With HSE06 hybrid DFT, we obtain for BaO6Sr2Zn3 [C2] a crystal density of 5.304 g/cm3, a ⟨d_NN⟩ of 2.076 angstrom, a cell length a of 10.03 angstrom, a lattice constant b of 5.708 angstrom, a lattice constant c of 6.614 angstrom and a β angle of the conventional unit cell of 90.78 deg.
With DFT (PBEsol), we obtain for Co4Mn2Pt3 [C2/m] a crystal density of 13.68 g/cm3, a ⟨d_NN⟩ of 2.513 angstrom, a cell length a of 11.04 angstrom, a lattice constant b of 3.647 angstrom, a lattice constant c of 5.913 angstrom and a β angle of the conventional unit cell of 108.4 deg.
With r2SCAN meta-GGA, we obtain for FeO4Rb2Tl [I-4] (remark: not the ground state) a crystal density of 5.543 g/cm3, a ⟨d_NN⟩ of 2.161 angstrom, a cell length a of 6.141 angstrom, a lattice constant c of 7.867 angstrom and a mean bond length at the Rb site for 4-fold coordination of 2.868 angstrom.
Calculations on ordered BaGaSn0.5Ge0.5Sb3 [Pm] with r2SCAN meta-GGA yield a crystal density of 5.616 g/cm3, a ⟨d_NN⟩ of 2.877 angstrom, a cell length a of 9.281 angstrom, a lattice constant b of 4.452 angstrom, a lattice constant c of 9.632 angstrom and a β angle of the conventional unit cell of 97.00 deg.
Calculations on MgZnPt6 [Fm-3m] with r2SCAN meta-GGA yield a crystal density of 17.48 g/cm3, a ⟨d_NN⟩ of 2.766 angstrom, a cell length a of 7.823 angstrom, a mean bond length at the Mg site for 12-fold coordination of 2.766 angstrom and a mean bond length at the Zn site for 12-fold coordination of 2.766 angstrom.
Calculations on Cu4Ni7PdSn4 [Pmmm] with r2SCAN meta-GGA yield a crystal density of 9.734 g/cm3, a ⟨d_NN⟩ of 2.606 angstrom, a cell length a of 3.689 angstrom, a lattice constant b of 7.528 angstrom, a lattice constant c of 7.657 angstrom and a mean bond length at the Pd site for 12-fold coordination of 2.703 angstrom.
Calculations on Li8Ba2BiSb3 [Pm] with DFT (PBEsol) yield a crystal density of 4.420 g/cm3, a ⟨d_NN⟩ of 2.890 angstrom, a cell length a of 8.229 angstrom, a lattice constant b of 4.753 angstrom, a lattice constant c of 9.111 angstrom and a β angle of the conventional unit cell of 107.5 deg.
With HSE06 hybrid DFT, we obtain for ordered Ba2Hf0.5Zr0.5O4 [Cmmm] a crystal density of 6.744 g/cm3, a ⟨d_NN⟩ of 2.242 angstrom, a cell length a of 5.895 angstrom, a lattice constant b of 13.42 angstrom, a lattice constant c of 5.895 angstrom and a mean bond length at the Zr site for 6-fold coordination of 2.099 angstrom.
With DFT (PBEsol), we obtain for As2Co3FeLa2N2 [Cm] a crystal density of 8.174 g/cm3, a ⟨d_NN⟩ of 2.072 angstrom, a cell length a of 10.84 angstrom, a lattice constant b of 3.764 angstrom, a lattice constant c of 6.852 angstrom and a β angle of the conventional unit cell of 90.33 deg.
With r2SCAN meta-GGA, we obtain for MnO8Ti3 [Cm] a crystal density of 3.904 g/cm3, a ⟨d_NN⟩ of 1.838 angstrom, a cell length a of 12.10 angstrom, a lattice constant b of 3.730 angstrom, a lattice constant c of 6.452 angstrom and a β angle of the conventional unit cell of 107.4 deg.
With DFT (PBEsol), we obtain for Al6As5Se [C2/m] a crystal density of 4.680 g/cm3, a ⟨d_NN⟩ of 2.607 angstrom, a cell length a of 6.418 angstrom, a lattice constant b of 11.21 angstrom, a lattice constant c of 6.435 angstrom and a β angle of the conventional unit cell of 109.4 deg.
Calculations on Al2GaP6Sc3 [C222] with HSE06 hybrid DFT yield a crystal density of 3.011 g/cm3, a ⟨d_NN⟩ of 2.392 angstrom, a cell length a of 6.356 angstrom, a lattice constant b of 12.36 angstrom, a lattice constant c of 6.238 angstrom and a mean bond length at the Ga site for 4-fold coordination of 2.351 angstrom.
Calculations on ordered PdNiSn0.5Ge0.5 [P-1] with r2SCAN meta-GGA yield a crystal density of 9.792 g/cm3, a ⟨d_NN⟩ of 2.448 angstrom, a cell length a of 5.197 angstrom, a lattice constant b of 5.333 angstrom, a lattice constant c of 7.261 angstrom and a mean bond length at the Sn site for 9-fold coordination of 2.617 angstrom.
Calculations on ordered Ge0.75Sn0.25Pb [Cm] with r2SCAN meta-GGA yield a crystal density of 7.251 g/cm3, a ⟨d_NN⟩ of 2.663 angstrom, a cell length a of 9.124 angstrom, a lattice constant b of 9.004 angstrom, a lattice constant c of 7.927 angstrom and a β angle of the conventional unit cell of 125.0 deg.
With DFT (PBEsol), we obtain for Cu4Ir2NiRu5 [Cm] a crystal density of 13.01 g/cm3, a ⟨d_NN⟩ of 2.573 angstrom, a cell length a of 9.163 angstrom, a lattice constant b of 5.252 angstrom, a lattice constant c of 6.379 angstrom and a β angle of the conventional unit cell of 90.26 deg.
With r2SCAN meta-GGA, we obtain for Cu2Ir4Rh [Immm] a crystal density of 17.59 g/cm3, a ⟨d_NN⟩ of 2.640 angstrom, a cell length a of 2.702 angstrom, a lattice constant b of 3.764 angstrom, a lattice constant c of 18.54 angstrom and a mean bond length at the Rh site for 12-fold coordination of 2.678 angstrom.
With HSE06 hybrid DFT, we obtain for Cs2RbMg12As9 [Cmmm] a crystal density of 3.397 g/cm3, a ⟨d_NN⟩ of 2.794 angstrom, a cell length a of 6.314 angstrom, a lattice constant b of 18.94 angstrom, a lattice constant c of 10.77 angstrom and a mean bond length at the Cs site for 20-fold coordination of 4.199 angstrom.
With r2SCAN meta-GGA, we obtain for TaTiNbW4Cr [Cm] a crystal density of 14.53 g/cm3, a ⟨d_NN⟩ of 2.644 angstrom, a mean bond length at the Nb site for 14-fold coordination of 2.951 angstrom and a mean bond length at the Ti site for 14-fold coordination of 2.940 angstrom.
With r2SCAN+D3(BJ), we obtain for ordered ZrIBr0.25Cl0.75 [P1] a crystal density of 5.086 g/cm3, a ⟨d_NN⟩ of 2.740 angstrom, a cell length a of 7.163 angstrom, a lattice constant b of 7.433 angstrom, a lattice constant c of 7.648 angstrom and a mean bond length at the Cl site for 3-fold coordination of 2.651 angstrom.
Calculations on Au8ScTa [P4/m] with r2SCAN meta-GGA yield a crystal density of 17.14 g/cm3, a ⟨d_NN⟩ of 2.849 angstrom, a cell length a of 6.551 angstrom, a lattice constant c of 4.069 angstrom, a mean bond length at the Ta site for 12-fold coordination of 2.882 angstrom and a mean bond length at the Sc site for 12-fold coordination of 2.912 angstrom.
Calculations on Cu12NiPt3 [Im-3m] with r2SCAN meta-GGA yield a crystal density of 11.95 g/cm3, a ⟨d_NN⟩ of 2.552 angstrom, a cell length a of 7.313 angstrom, a mean bond length at the Pt site for 12-fold coordination of 2.600 angstrom and a mean bond length at the Ni site for 12-fold coordination of 2.544 angstrom.
With r2SCAN meta-GGA, we obtain for Sc2NiPtCu2Sn2 [P-4m2] a crystal density of 9.021 g/cm3, a ⟨d_NN⟩ of 2.742 angstrom, a mean bond length at the Pt site for 8-fold coordination of 2.804 angstrom and a mean bond length at the Ni site for 8-fold coordination of 2.731 angstrom.
With r2SCAN meta-GGA, we obtain for AgAu5CuPd [C2/c] a crystal density of 15.89 g/cm3, a ⟨d_NN⟩ of 2.781 angstrom, a β angle of the conventional unit cell of 91.39 deg, a mean bond length at the Au site for 12-fold coordination of 2.882 angstrom and a mean bond length at the Ag site for 12-fold coordination of 2.859 angstrom.
Calculations on ordered TiMnCoSn0.75Ge0.25 [P-43m] with HSE06 hybrid DFT yield a crystal density of 8.523 g/cm3, a ⟨d_NN⟩ of 2.545 angstrom, a cell length a of 5.940 angstrom, a mean bond length at the Ge site for 8-fold coordination of 2.518 angstrom and a mean bond length at the Sn site for 8-fold coordination of 2.591 angstrom.
Calculations on Al6NiTi3 [Amm2] with r2SCAN meta-GGA yield a crystal density of 3.975 g/cm3, a ⟨d_NN⟩ of 2.687 angstrom, a cell length a of 3.966 angstrom, a lattice constant b of 3.986 angstrom, a lattice constant c of 19.25 angstrom and a mean bond length at the Ti site for 12-fold coordination of 2.789 angstrom.
Calculations on AsN3O2Si4 [P1] with HSE06 hybrid DFT yield a crystal density of 3.228 g/cm3, a ⟨d_NN⟩ of 1.728 angstrom, a cell length a of 5.164 angstrom, a lattice constant b of 5.175 angstrom, a lattice constant c of 5.610 angstrom and a mean bond length at the N site for 3-fold coordination of 1.760 angstrom.
Calculations on ordered Ba3Mo0.5W0.5O6 [R-3] with r2SCAN meta-GGA yield a crystal density of 5.830 g/cm3, a ⟨d_NN⟩ of 2.152 angstrom, a cell length a of 10.30 angstrom, a lattice constant c of 12.04 angstrom, a mean bond length at the Mo site for 6-fold coordination of 1.948 angstrom and a mean bond length at the W site for 6-fold coordination of 1.944 angstrom.
Calculations on Li2ScInTe4 [Fdd2] with HSE06 hybrid DFT yield a crystal density of 5.413 g/cm3, a ⟨d_NN⟩ of 2.914 angstrom, a cell length a of 13.71 angstrom, a lattice constant b of 14.48 angstrom, a lattice constant c of 8.459 angstrom and a mean bond length at the Sc site for 6-fold coordination of 2.934 angstrom.
Calculations on Ni2Pt2Si3Ti [P2] with r2SCAN meta-GGA yield a crystal density of 10.05 g/cm3, a ⟨d_NN⟩ of 2.461 angstrom, a cell length a of 4.667 angstrom, a lattice constant b of 5.141 angstrom, a lattice constant c of 4.712 angstrom and a β angle of the conventional unit cell of 110.8 deg.
With DFT (PBEsol), we obtain for Co3IrRhRu2 [Pm] a crystal density of 12.85 g/cm3, a ⟨d_NN⟩ of 2.535 angstrom, a cell length a of 4.545 angstrom, a lattice constant b of 2.624 angstrom, a lattice constant c of 14.69 angstrom and a β angle of the conventional unit cell of 95.92 deg.
Calculations on ordered Al1.5Ga0.5SiO5 [Cm] with r2SCAN meta-GGA yield a crystal density of 4.046 g/cm3, a ⟨d_NN⟩ of 1.783 angstrom, a cell length a of 9.308 angstrom, a lattice constant b of 3.534 angstrom, a lattice constant c of 9.153 angstrom and a β angle of the conventional unit cell of 90.34 deg.
With HSE06 hybrid DFT, we obtain for ordered Li2BeSn0.5Ge0.5 [P-4m2] a crystal density of 3.670 g/cm3, a ⟨d_NN⟩ of 2.563 angstrom, a mean bond length at the Sn site for 8-fold coordination of 2.643 angstrom and a mean bond length at the Ge site for 8-fold coordination of 2.544 angstrom.